DFT results

According to r2SCAN+rVV10, La2PoI2 [R-3m] has a plasma frequency maximized over polarization directions of 3.42 eV, a root-mean-square band velocity at E_F of 4.52 10⁵ m/s, a resistivity–mean free path product of 31.6 10⁻¹⁶ Ω m², a ρ × λ (best axis) of 21.3 10⁻¹⁶ Ω m² and a spin polarization of the current (negative for minority spin) of 0.0 %.